Computed values

With r²SCAN+rVV10, we obtain for AgPt<sub>4</sub>Ge (space group P-1) a magnetization M of 0.00 μB/atom.

With r²SCAN, we obtain for RhIr2Te5Se (space group Cm) a magnetization M of 0.00 μB/atom.

Calculations on CsCl-type ZnTi with r²SCAN yield a magnetization M of 0.00 μB/atom.

Calculations on Pt<sub>3</sub>ReB (space group P-3m1) with GGA-PBEsol yield a magnetization M of 0.00 μB/atom.

With r²SCAN, we obtain for Ga<sub>5</sub>La<sub>3</sub>BaSi (space group Amm2) a magnetization M of 0.00 μB/atom.

Calculations on LaPtAgSn2 (space group P4/nmm) with GGA-PBEsol yield a magnetization M of 0.00 μB/atom.

With r²SCAN, we obtain for ReBi<sub>2</sub>YO<sub>8</sub> (space group P-1) a magnetization M of 0.00 μB/atom.

With r²SCAN+rVV10, we obtain for YTlTe<sub>2</sub> (space group R-3m) a magnetization M of 0.00 μB/atom.

With r²SCAN, we obtain for KVO3·H2O (space group P21/m) a magnetization M of 0.00 μB/atom.

With r²SCAN, we obtain for NiLi<sub>2</sub>Si<sub>3</sub> (space group P6<sub>3</sub>/mmc) a magnetization M of 0.00 μB/atom.

Calculations on InNa<sub>3</sub>Cl<sub>6</sub> (space group P-31c) with r²SCAN+rVV10 yield a magnetization M of 0.00 μB/atom.

With r²SCAN+rVV10, we obtain for RbTl3O2F4 (space group Pmc21) a magnetization M of 0.00 μB/atom.

With r²SCAN+rVV10, we obtain for PdPS (space group C2/c) a magnetization M of 0.00 μB/atom.

With r²SCAN, we obtain for AlO<sub>2</sub>H (space group Cmc2<sub>1</sub>) a magnetization M of 0.00 μB/atom.

Calculations on ordered YOBr<sub>0.5</sub>Cl<sub>0.5</sub> (space group P4mm) with r²SCAN yield a magnetization M of 0.00 μB/atom.

Calculations on LiInW2O8 (space group C2/c) with r²SCAN yield a magnetization M of 0.00 μB/atom.

With GGA-PBEsol, we obtain for NiMgTb (space group Cmcm) (remark: 4f moments left out) a magnetization M of 0.00 μB/atom.

Calculations on fluoroperovskite CaTlF<sub>3</sub> with r²SCAN yield a magnetization M of 0.00 μB/atom.

Calculations on Ag11Bi (space group C2/m) with GGA-PBEsol yield a magnetization M of 0.00 μB/atom.

With r²SCAN+rVV10, we obtain for PbSb<sub>2</sub>F<sub>14</sub> (space group P-1) a magnetization M of 0.00 μB/atom.

Calculations on Bi2CdO6 (space group P-31m) with r²SCAN+rVV10 yield a magnetization M of 0.00 μB/atom.

Calculations on AlPtTa (space group F-43m) with r²SCAN yield a magnetization M of 0.00 μB/atom.

With r²SCAN+rVV10, we obtain for Sr3NTe (space group Pm-3m) a magnetization M of 0.00 μB/atom.

Calculations on PdRaP (space group P2<sub>1</sub>/c) with GGA-PBEsol yield a magnetization M of 0.00 μB/atom.